Simulation summary

1. Ge2As2Te5 in P-3m1, no. 164, +1% uniaxial strain along [11-20]: GLLB-SC (remark: doubtful: the k-points may have missed a band edge, or a crossing of bands) directionally averaged hole effective mass (harmonic mean) 0.070 m_e